Simulation summary

Q: What does r2SCAN+rVV10//rev-vdW-DF2 give for the bond scission of adsorbed MoOCl that gives MoCl* and O* on molybdenum (111) (remark: the same calculation in rev-vdW-DF2 missed its lab check)?
A: The activation energy from the adsorbed reactant is 0.86 eV.

Q: What does r2SCAN+rVV10//rev-vdW-DF2 give for the reaction Zn(C2H5)(acac)* → Zn(C2H5)* + acac* on Ru(0001) (acac: acetylacetonate) (remark: the same calculation in rev-vdW-DF2 missed its lab check)?
A: The activation energy from the adsorbed reactant is 0.21 eV and the ETS relative to the gas-phase reactant is -3.03 eV.

Q: What does optB88-vdW//rev-vdW-DF2 give for the reaction CO2* → CO* + O* on Ir(211) (remark: the same calculation in rev-vdW-DF2 missed its lab check)?
A: The activation energy from the adsorbed reactant is 0.39 eV and the ETS relative to the gas-phase reactant is -0.22 eV.

Q: What does rev-vdW-DF2 give for CCN* → CN* + C* on Si-terminated CoSi2(111) (remark: this method missed its lab check)?
A: The activation energy from the adsorbed reactant is 1.19 eV.

Q: What does optB88-vdW//rev-vdW-DF2 give for the bond scission of adsorbed NH2NH that gives NHNH* and H* on rhodium (211) (remark: the same calculation in rev-vdW-DF2 missed its lab check)?
A: The activation energy from the adsorbed reactant is 1.04 eV.

Q: What does RPBE//rev-vdW-DF2 give for the reaction SiN(C(CH3)(NCH(CH3)2))(CH(CH3)2)* → iPr-amd* + Si* on Si-terminated NiSi2(111) (iPr-amd: N,N'-diisopropylacetamidinate)?
A: The activation energy from the adsorbed reactant is 1.07 eV.

Task: estimate the optB88-vdW//rev-vdW-DF2 result for the reaction Ni(tmeda)Cl2* → Ni(tmeda)Cl* + Cl* on Al/Ni-terminated NiAl(110) (tmeda: tetramethylethylenediamine) (remark: the same calculation in rev-vdW-DF2 missed its lab check; further bonds break past the saddle).
Answer: activation energy from the adsorbed reactant 0.25 eV and ETS relative to the gas-phase reactant -1.51 eV

Task: estimate the RPBE//rev-vdW-DF2 result for the reaction SiHCl3* → SiHCl2* + Cl* on Ni/Si-terminated NiSi(111) precovered with 2.6 Si per nm² (1.16 nm² cell) (remark: the reactant is unbound in this method, so this means little).
Answer: activation energy from the adsorbed reactant 1.42 eV

Task: estimate the rev-vdW-DF2 result for *Mo(HBr)(NH2)Br2 → *Mo(NH2)Br2 + *HBr on β-Mo2N(001) (Mo/N-terminated) (remark: this method missed its lab check).
Answer: activation energy from the adsorbed reactant 0.44 eV

Q: What does optB88-vdW//rev-vdW-DF2 give for the reaction SiO* → O* + Si* on Mo/Si-terminated tetragonal MoSi2(110) (remark: the same calculation in rev-vdW-DF2 missed its lab check)?
A: The activation energy from the adsorbed reactant is 0.29 eV and the ETS relative to the gas-phase reactant is -2.04 eV.

Q: What does r2SCAN+rVV10//rev-vdW-DF2 give for the dissociation of adsorbed SiHI into adsorbed SiH and adsorbed I on the Ru/Si-terminated (110) surface of CsCl-type RuSi (remark: the same calculation in rev-vdW-DF2 missed its lab check; the saddle is mainly another motion than the bond's breaking)?
A: The activation energy from the adsorbed reactant is 0.03 eV.

Task: estimate the RPBE//rev-vdW-DF2 result for the bond scission of adsorbed CHNH that gives CNH* and H* on copper (111).
Answer: activation energy from the adsorbed reactant 0.82 eV

Task: estimate the r2SCAN+rVV10//rev-vdW-DF2 result for RhCl(PF3) dissociation into RhCl and PF3 on the Si-terminated (011) surface of MnP-type RhSi (lattice axes b < a < c) (remark: the same calculation in rev-vdW-DF2 missed its lab check; a much lower path may exist).
Answer: activation energy from the adsorbed reactant 1.54 eV

Q: What does RPBE//rev-vdW-DF2 give for the reaction Ir(acac)3* → Ir(acac)2* + acac* on Si-terminated IrSi(011) (axes b < a < c) (acac: acetylacetonate) (remark: DFT didn't follow the whole path; the reactant is unbound in this method, so this means little)?
A: The activation energy from the adsorbed reactant is 1.48 eV.